First-principles data

rutile titanium dioxide, Ir_{Ti} center, M_tot = 0 μ_B at q = -1, M_tot = 1 μ_B at q = -2
functional: HISS
remark: depends on the cell's size; such values missed their lab check
E_abs for electron photoemission to the conduction band from q = -2 (vertical): 1.86 eV

reaction Rh(MeCp)(chd)* → Rh(chd)* + (MeCp)* on Rh(211) precovered with 7.3 CO per nm², 1.78 nm² cell, chd: 1,3-cyclohexadiene
functional: harmonic transition-state theory on RPBE//rev-vdW-DF2
remark: may be too fast, as any rise to the separated fragments isn't counted
decadic logarithm of the reactive sticking coefficient at 300 °C in the absence of blocking by the layer: -29.8

α-gallium oxide [R-3c, #167], P_{O} center, charge state +5, off-site P (interstitial–vacancy-like), free-carrier scattering neglected, defect concentration 1×10²⁰ cm⁻³, 300 K, RTA
functional: PBEsol (partly with r2SCAN force constants) + T-matrix and Boltzmann transport
remark: the same calculation in r2SCAN missed its lab check on dopants that give free carriers; the defect's scattering is probably a little low
phonon frequency at 50% thermal conductivity accumulation: 2.0 THz
phonon mean free path ℓ at which the normalised accumulated κ is 50%: 47 nm

the reaction SiBr2I2* → SiBrI2* + Br* on Si-terminated Mo5Si3(110)
functional: RPBE//rev-vdW-DF2
remark: a much lower path may exist; DFT didn't follow the whole path
intrinsic activation energy of the surface step, from the adsorbed reactant: 1.08 eV
E_a,app (from the gas-phase reactant): 0.46 eV

(101) surface of α-cristobalite SiO2 with 4.9 Q³ silanols/nm², band of the bend of OH bonded to Si (mixed with the Si-O stretch of OH bonded to Si; motion of the slab's own bonds; one mode per cell) at the reacting site before the step O-H* + SiH3(NiPr2) → O-SiH3* + HNiPr2, supercell cross-section 1.6 nm²
functional: r2SCAN+rVV10
remark: not checked against measurements
integrated IR absorption intensity per cell, polarised along the surface normal: 2.2 km/mol

a shorted capacitor of polar (Pca21) ZrO2 (001) between Mo(110) electrodes, 8 cation planes thick, bcc Mo strained to fit the film, abrupt single-domain model, polarization counted from cubic fluorite, with 1/2 O added for each outermost cation at its top interface, polarized toward the top interface
functional: RPBE on r2SCAN+rVV10 geometries
remark: not checked against measurements; includes any change in the interface's reconstruction
ΔE vs. stoichiometric interface (ref. O2, 0 K, no correction): -3.69 eV per O added

diamond-cubic Ge [Fd-3m], Ir on Ge's site, neutral, 1 unpaired electron, 1e20 defects/cm³
functional: HSE06 (partly with r2SCAN force constants) + T-matrix and Boltzmann transport
remark: the same calculation in r2SCAN missed its lab check; leaves out scattering by the defect's spin or reorientation; from a small supercell, whose images affect the defect strongly
lattice thermal conductivity (LTC) at T = 200 K: 39.3 W m-1 K-1
lattice thermal conductivity (LTC) at T = 400 K: 24.1 W m-1 K-1
lattice thermal conductivity (LTC) at T = 600 K: 17.8 W m-1 K-1

antipolar o-ZrO2 (100) film (Pbca, freestanding, 6 cation layers thick), planes indexed in a 10.1 × 5.3 × 5.1 Å lattice, strained by -1.5% along both in-plane axes, bare surfaces
functional: r2SCAN+rVV10
remark: not checked against measurements; it may have no barrier to the lower form; only metastable
γ_surf (mean of both faces, relative to the equally strained crystal): 2.2 J/m2
energy relative to the unstrained bulk monoclinic (P21/c) phase: 634.7 meV per cation
E_rel with respect to the lowest minimum located for this film: 112 meV per cation
unsigned vacuum potential jump ΔV_vac between opposite faces: 0.00 eV

reaction Ni(CH2CHCH2)(Cp)* → Ni(CH2CHCH)(Cp)* + H* on Ni-terminated δ-Ni2Si(100) (axes b < a < c) precovered with 1.9 CH2CHCH2 per nm², cell cross-section 1.05 nm^2
functional: harmonic transition-state theory on r2SCAN+rVV10//rev-vdW-DF2
remark: the same calculation in rev-vdW-DF2 missed its lab check on clean surfaces' barriers; the layer rearranges into a higher form than its reference, and a lower one may exist; an adsorbate's ring lies on the surface, and has nearly left its metal; may be too fast, as any rise to the separated fragments isn't counted
log10 k_f(200 °C) in s⁻¹: 6.1
log10 k_f(300 °C) in s⁻¹: 7.4
log10 k_f(400 °C) in s⁻¹: 8.2

the reaction CH3CH2I* → CH2CH2I* + H* on Ir(111) precovered with 1.9 hfac per nm², 1.61 nm² cell, hfac: hexafluoroacetylacetonate
functional: harmonic transition-state theory on optB88-vdW//rev-vdW-DF2
remark: the same calculation in rev-vdW-DF2 missed its lab check on clean surfaces' barriers
log10 k_f(200 °C) in s⁻¹: 3.8
log10 k_f(300 °C) in s⁻¹: 5.2
log10 k_f(400 °C) in s⁻¹: 6.3
log10 of the backward rate constant in site⁻¹ s⁻¹ at 300 °C and unit coverages: 6.3

transfer of one hydrogen atom from SiH3N(CH3)2* to the surface, leaving SiH2N(CH3)2*, on CoSi(100) (Co/Si-terminated, 4.3 preadsorbed PF3/nm²), cell cross-section 1.17 nm^2
functional: r2SCAN+rVV10//rev-vdW-DF2
remark: the same calculation in rev-vdW-DF2 missed its lab check on clean surfaces' barriers; an adsorbed state may be short-lived; the slab's lower magnetic state isn't used
intrinsic activation energy of the surface step, from the adsorbed reactant: 0.08 eV

gaseous ScI2(OH), name: hydroxodiiodoscandium
functional: G0W0@ωB97X-D3(BJ)//ωB97X-D3(BJ)
remark: not checked against measurements
vertical ionization energy from occupied level 1 (counted from the HOMO, degenerate levels as one): 9.6 eV
vertical ionization energy from occupied level 2 (counted from the HOMO, degenerate levels as one): 10.0 eV
vertical ionization energy from occupied level 3 (counted from the HOMO, degenerate levels as one): 10.5 eV
vertical ionization energy from occupied level 4 (counted from the HOMO, degenerate levels as one): 11.1 eV
vertical ionization energy from occupied level 5 (counted from the HOMO, degenerate levels as one): 12.8 eV
vertical ionization energy from occupied level 6 (counted from the HOMO, degenerate levels as one): 17.4 eV